- amorphous InGaZnO4 (cooled at 3 K/ps), Zn atom (neighbours O at 1.90, 1.94, 1.99 and 2.33 Å; H at 1.81 Å; nearest metal Zn at 2.78 Å; 1.81 Å from the defect) at interstitial H (charge 0; as H on metal; nearest metals Zn at 1.8 Å, Zn at 2.1 Å, In at 2.6 Å, Zn at 2.8 Å and In at 3.1 Å): LAK on r2SCAN geometries (remark: a learned potential made the glass; the structure isn't a minimum in HSE06; the isotropic part lacks core polarization; this form is never the stable one in HSE06) isotropic value of the ⁶⁷Zn hyperfine A tensor -38.9 MHz, principal ⁶⁷Zn hyperfine coupling constant of smallest magnitude -18.1 MHz, ⁶⁷Zn HFC tensor principal value of intermediate magnitude -48.0 MHz, ⁶⁷Zn hyperfine coupling A$_{zz}$ (largest-magnitude principal value) -50.5 MHz
- bare ZrN(100): r2SCAN+rVV10 (remark: the program warned about an electronic state) work function Φ 2.27 eV